Within DFT-PBEsol, the (110) surface of ordered NiGe0.5Si0.5 in Pmm2, #25 (4.5 Å film) is found to have a surface energy of 1.06 J/m².

Ti3CN2 in P-3m1, #164 was studied in DFT-r2SCAN, where its lattice constant a equals 3.019 Å and its lattice constant c equals 7.401 Å.

Within DFT-PBEsol, the (11-20) surface of Pb2CGe in R3m, #160 (8.2 Å film) is found to have an E_vac − EF of 3.86 eV.

Within LAK, the (11-20) surface of NaBeAs in P63/mmc, #194 (3.8 Å film) is found to have a conduction band minimum below the vacuum level of 2.41 eV.

Within DFT-PBE, the (11-20) surface of HfZrCN in P3m1, #156 (9.6 Å film) is found to have an E_vac − EF of 3.49 eV.

Co2Pd in P-3m1, #164 (under -1% of biaxial strain in the (0001) plane ({111} on the underlying cubic axes)) was studied in DFT-PBEsol, where its largest local spin magnetic moment μ_spin equals 1.738 μB.

GeS in R3m was studied in GLLB-SC, where its calculated electronic band gap equals 1.08 eV. When GeS (phase not stated) is measured, the band gap is 1.65 eV (indirect, bulk).

Within DFT-PBE, the (010) surface of TaGeSi in Fdd2, #43 (8.7 Å film) is found to have a density of states within about 0.2 eV of the Fermi energy of 0.799 states/eV per atom.

A (0001)-oriented slab of Sc2O3 (scandium oxide) (about 7 Å thick) was studied in DFT-PBE, where its valence band maximum below the vacuum level equals 8.33 eV.

The (110) surface of vacancy-ordered double perovskite cesium hexachlorostannate (3.7 Å film) was studied in DFT-PBEsol, where its valence band maximum below the vacuum level equals 7.01 eV.

Within DFT-r2SCAN, a neutral silicon-on-tantalum antisite defect in TaSiAs in P4/nmm, #129 (24-atom cell) is found to have a density of states within about 0.4 eV of the Fermi energy of 0.289 states/eV per atom.

Pb3STe2 in P-3m1, #164 was studied in DFT-PBE, where its average volume per atom equals 32.4 Å3/atom.